{"compound": "K2Te2Se", "space_group": "Immm", "method": "r²SCAN+rVV10 with independent particles and HSE06's gap, where absorption reaches 1 per μm", "remark": "by direct transitions alone, 0.50 eV above the indirect gap", "photon energy at α = 1 × 10⁴ cm⁻¹ [eV]": 1.55}